According to r²SCAN with semicore states, an O atom (bonded to 2 In and 1 Ga at 2.01 to 2.23 Å) in InGaZnO4 quenched into the amorphous state at 270 K ps⁻¹ (defect-free, quenched sample 6) (remark: such values missed their lab check; a learned potential made the glass) has a quadrupole coupling C_Q of ¹⁷O of 1.53 MHz.